Computed values

HSE predicts that C_O with added H near the a-SiO₂/a-InGaZnO₄ interface (1.2 Å into the a-SiO₂ from interface 1) (remark: one site in one model; its depth differs with its charge; not checked against measurements) has a dissociation energy for release of a free H atom, defect charge q = +1 in both initial and final states of 4.44 eV.